Calculated properties

- KCu2BN2 [I4/mmm]: PET-OMAD-S (machine-learned potential) volume 12 Å³/atom
- Mg3Li2Au [P-3m1], (10-10) in-plane biaxial strain of -0.75%: RPBE volume 19 Å³/atom
- palladium ditelluride [P-3m1], at 4 gigapascals: r²SCAN density of states within about 0.2 eV of the Fermi level 0.453 states/eV per atom, mean Fermi velocity 7.113 10⁵ m/s, melting point 1134 K; vs experiment: PdTe2 (CdI2 type, P-3m1) at ambient pressure: melting point = 740 °C, or 1013 K
- KLiHI [P4mm], (100) biaxial strain, ε∥ = +3%, ε⊥ = 0: GGA-PBE (remark: doubtful) mean electron mass 0.62 m_e